Q: What does r²SCAN+rVV10 give for a selenium dopant on a phosphorus site (site 1 of 2) in In6P2As3Sb (P1, no. 1) (1 in every 4 substituted) (remark: doubtful)?
A: The substitution energy E_sub is -0.11 eV.

Task: estimate the r2SCAN result for the (001) vanadium tetraphosphide surface (C2/m, no. 12) (d_slab = 9.8 Å).
Answer: work function Φ 5.26 eV

Task: estimate the mBEEF result for the (101) NbRu3Ge2 surface (P4/mmm, no. 123) (d_slab = 8.6 Å).
Answer: work function Φ 4.44 eV

Task: estimate the r²SCAN+SOC result for a neutral interstitial boron atom in Ti2Hf2MoC5 (R-3m, no. 166) (40-site supercell, all Δμ = 0 relative to the elemental phases) (remark: doubtful: it includes the strain energy of another functional's geometry).
Answer: formation energy 2.47 eV

Q: What does r²SCAN+rVV10 give for a rhenium dopant on a silver site in 3R-silver indium oxide (1 in every 7 substituted) (remark: doubtful: differences from other cells or methods may come from unequal k-meshes, smearings or other settings)?
A: The maximum spin magnetic moment on a single atom is 2.268 μ_B.

Task: estimate the HSE06 result for a neutral missing titanium atom (site 3 of 3) in titanium sesquisulfide (P-31c, no. 163) (supercell size: 40 atoms, chemical potential limit: Ti-rich) (remark: doubtful: it includes the strain energy of another functional's geometry).
Answer: formation energy 3.62 eV

Q: What does BEEF-vdW give for the (110) Ni3Sn2Sb surface (Cmcm, no. 63) (d_slab = 11.8 Å)?
A: The DOS within ~0.2 eV of E_F is 0.582 states/eV per atom.

Task: estimate the PBEsol result for the (001) Zr2BN surface (Cmcm, no. 63) (d_slab = 12.7 Å).
Answer: calculated energy gap 0.00 eV

Task: estimate the r2SCAN result for a neutral Fe vacancy in LuFe4Al8 (I4/mmm) (26-atom cell).
Answer: DOS within ~0.4 eV of E_F 0.474 states/eV per atom, spin polarization near the Fermi level -33.68 %, total spin magnetic moment of the cell 12.41 μ_B and maximum spin magnetic moment on a single atom 2.220 μ_B

Task: estimate the r2SCAN result for a nanosheet of V2MnBr6 (C2/m, no. 12) (2-layer stack) (remark: not the ground state).
Answer: CBM depth below vacuum 3.66 eV

Task: estimate the WC result for the (100) Zr2Rh2Ag surface (P4/mbm, no. 127) (d_slab = 7.5 Å) (remark: doubtful).
Answer: DOS within ~0.2 eV of E_F 0.915 states/eV per atom

Q: What does LDA give for a neutral gallium-on-indium antisite in InGa3P2As2 (P-4m2, no. 115) (calculated in a cell of 32 atoms)?
A: The calculated max. energy gap near E_F is 0.385 eV and the calculated electronic gap between occupied and empty levels is 0.385 eV.

Q: What does HSE06 give for the (010) surface of Au4ZnGe (Fddd) (11.3 Å film)?
A: The calculated energy gap is 0.00 eV.

Q: What does r²SCAN+D3(BJ)-ATM+SOC give for the (110) caesium hexafluorotitanate surface (Fm-3m, no. 225) (d_slab = 9.5 Å)?
A: The CBM depth below vacuum is 3.39 eV.

Task: estimate the r2SCAN result for Co10MoWSi8 (I4/mmm) (remark: doubtful).
Answer: excess enthalpy over a mechanical mixture of P4/mmm Co5WSi4 and P4/mmm Co5MoSi4 -0.459 meV per atom

Task: estimate the MACE-MPA-0+D3(BJ) (machine-learned potential) result for Cd3Zn2SSe4 (R3m, no. 160).
Answer: min. optical phonon freq. at Γ (imag. as negative) 20.62 1/cm